Calculated properties

[PW91] CuAl3 in I4/mmm: DOS near E_F (about ±0.2 eV) = 0.341 states/eV per atom, average v_F = 12.38 10⁵ m/s
[GGA-PBE] SrPd2As2 in I4/mmm: DOS near E_F (about ±0.2 eV) = 0.394 states/eV per atom
[PW91] Ti2AlC MAX phase in P63/mmc, on the lattice of Ti2GaC: DOS near E_F (about ±0.2 eV) = 0.340 states/eV per atom
[GGA-PBE] InAuPdCu in P3m1, on the lattice of InAuPdSn: DOS near E_F (about ±0.2 eV) = 0.358 states/eV per atom, average v_F = 7.396 10⁵ m/s
[GGA-PBEsol] NaTl-type lithium aluminide, +2% uniaxial strain along [110], other dimensions held: DOS near E_F (about ±0.2 eV) = 0.180 states/eV per atom, average v_F = 5.634 10⁵ m/s, unscreened plasma energy averaged over polarisation directions = 3.150 eV, orientationally averaged ρλ figure of merit = 30.84 10⁻¹⁶ Ω m², E_strained − E_unstrained = 1.912 meV per atom, axial stress under uniaxial loading (tensile positive) = 1.955 GPa
[r²SCAN] trigonal Li₂F in No. 164: DOS near E_F (about ±0.2 eV) = 0.122 states/eV per atom, unscreened plasma energy averaged over polarisation directions = 4.650 eV, intraband plasma frequency ω_p (E ∥ ab) = 5.628 eV, Drude plasma frequency for light polarized along c = 1.227 eV, orientationally averaged ρλ figure of merit = 20.39 10⁻¹⁶ Ω m², basal-plane ρλ = 13.92 10⁻¹⁶ Ω m²
[GGA-PBEsol] tetragonal CuTlTe₂ in No. 122: DOS near E_F (about ±0.2 eV) = 0.122 states/eV per atom, Voigt–Reuss–Hill shear modulus = 16.99 GPa, aggregate Young's modulus Y (VRH) = 45.35 GPa, elastic tensor component C11 = 59.41 GPa, elastic tensor component C12 = 39.46 GPa, elastic tensor component C13 = 38.47 GPa
[LDA] rhombohedral HfSeTe in No. 160 (remark: doubtful): DOS near E_F (about ±0.2 eV) = 0.330 states/eV per atom